Calculated properties

rhombohedral C3GaTa4 (#166) | GGA-PBEsol | electron-phonon-coupling-weighted log-average phonon energy: 17.2 meV | intrinsic London penetration depth: 67 nm | ξ0 (clean limit): 85 nm | superconducting gap anisotropy on the Fermi surface: 36 % | product λ⟨ω²⟩ of EPC constant and mean square phonon frequency: 852 meV²
cubic BaInPd (#198) | GGA-PBEsol | electron-phonon-coupling-weighted log-average phonon energy: 5.5 meV | intrinsic London penetration depth: 84 nm | ξ0 (clean limit): 1063 nm | product λ⟨ω²⟩ of EPC constant and mean square phonon frequency: 31 meV²